First-principles data

Compound  Symmetry  Case  Functional  Share of the heat-carrying phonons' scattering that is by four-phonon collisions at 300 K by the Boltzmann equation in HSE06 [%]  Free path beyond which half of the heat is carried at 300 K by the Boltzmann equation in HSE06 [nm]
AgFeS2  I-42d  temperature: 300  HSE06  31.0  83.6
Sr3PbHf4Ge4O20  C2  temperature: 300  HSE06  21.9  3.3
Cu4Be10AuGa5S20  I-4  temperature: 300  HSE06  11.9  38.7
Gd2Si2O7  C2/m  temperature: 300  HSE06  13.2  43.3
bunsenite (NiO)  -  temperature: 300  HSE06  10.5  164.2
Mg2VO3  Immm  temperature: 300, grain: 20  HSE06  6.6  54.4
W2Be2C3  P63/mmc  temperature: 300  HSE06  1.1  300.6
MnGaO3  Pmma  temperature: 300  HSE06  15.9  9.1
ZnMnSe2  I-42d  temperature: 300  HSE06  16.3  162.7
Na6Ni3Si34  R-3m  temperature: 300  HSE06  11.0  165.3